Formula & System & Theory & Shortest Sb-Sb distance within the cluster [Å] & Shortest distance to a surface W atom [Å] & Net Bader charge on the cluster [e] & Net Hirshfeld spin moment on the cluster [μB] & Adhesion energy against the free cluster frozen in this shape (positive if bound) [eV] \\
\hline
Sb_n (n = 2) on O-precovered W(110) (½ ML O in threefold hollows, 2×1 periodicity) & most stable isomer lying flat on the surface & r²SCAN+rVV10 & 2.91 & 2.75 & -0.05 & 0.0 & 4.63 \\